{"formula": "cubic TiN", "sg": "Fm3̄m, #225", "case": "neutral N-site vacancy (V_N)", "xc": "optB86b-vdW on r2SCAN geometries", "remark": "not checked against measurements", "defect formation energy with N₂ as the reference [eV]": 2.93}
{"formula": "atomic H adsorbed on Mo(110) precovered with 2.9 (CH3)3CN per nm²", "case": "1.75 nm² cell", "xc": "RPBE//rev-vdW-DF2", "remark": "the same calculation in rev-vdW-DF2 missed its lab check on clean surfaces", "ΔE_form, H₂(g) reference [eV]": -0.60}
{"formula": "polar orthorhombic (Pca21) ZrO2 with Si on 6.25% of the cation sites", "case": "clamped to the polar phase's (001) plane at -3% biaxial strain, in its own lowest orientation, one quasi-random Zr30Si2O64 cell", "xc": "r2SCAN", "remark": "not checked against measurements", "relative energy with respect to the ferroelectric Pca2_1 film [meV per formula unit]": -32.6}
{"formula": "gaseous SiH3(CH2tBu)⁺", "case": "doublet, cation of: (neopentyl)silane", "xc": "ωB97X-D3(BJ)", "stockholder (Hirshfeld) charge on Si [e]": 0.48, "q_Hirshfeld of each terminal H on the central Si [e]": -0.03, "Hirshfeld charge on the neopentyl ligand [e]": 0.60, "Si Hirshfeld spin population": 0.21, "Hirshfeld atomic spin population of each lone hydrogen atom on the central silicon": 0.01, "Hirshfeld spin population on the neopentyl ligand": 0.74}
{"formula": "Al3Sc", "sg": "Pm-3m", "case": "Ru migration by the vacancy mechanism, on Al's site, paired with a vacancy of Al", "xc": "r2SCAN", "Bader charge on Ru at the saddle point [e]": -2.81, "magnetic moment of Ru at the transition state [μB]": 0.0, "transition-state relaxation volume [Å^3]": -0.7, "shortest Ru–Al separation in the transition-state geometry [angstrom]": 2.43, "shortest Ru–Sc separation in the transition-state geometry [angstrom]": 2.88}
{"formula": "gas-phase dissociative electron attachment e⁻ + Ir(hfac)(cod) → Ir(cod)⁻ + hfac", "case": "cod: 1,5-cyclooctadiene, hfac: hexafluoroacetylacetonato", "xc": "B2GP-PLYP-D3(BJ)//ωB97X-D3(BJ)", "remark": "not checked against measurements", "0 K thermochemical limit for the reaction [eV]": 5.29}
{"formula": "fivefold-coordinated site on the α-AlF₃ (011̄2) surface", "case": "reaction Al(acac)2* + F* + Hacac(g) → Al(acac)3* + HF(g) at a top Al atom (originally bonded to 5 F), 1.92 nm² cell", "xc": "r2SCAN+rVV10", "remark": "not checked against measurements; a state may be metastable", "ligand-uptake reaction energy [eV]": 1.48}
{"formula": "cubic MgO", "sg": "Fm3̄m, #225", "case": "S-on-O substitution (S_O), net spin 1 μB at charge +1 and 0 μB at charge 0", "xc": "HSE06", "configuration coordinate displacement ΔQ for the +1/0 transition [amu^½ Å]": 1.21, "largest shift in atomic position between the relaxed +1 and 0 charge states [angstrom]": 0.12}